Computed values

non-crystalline GeSe, reaction Ge-Se + NH3 → Ge-NH2 + H-Se of one molecule with one Ge-Se bond, initial state with the molecule next to one 2.5 Å bond chosen for a low-lying TS, where the attacked Ge has 2 Se neighbors and the leaving Se has 2 Ge, at 93° to that bond / r2SCAN+rVV10 (remark: a learned potential made the glass) / Bader charge on Ge at the site of attack 0.79 e / net atomic charge of the leaving Se from Bader analysis -0.62 e / net atomic charge of the molecule's N from Bader analysis -1.29 e / Bader charge of the transferred hydrogen 0.45 e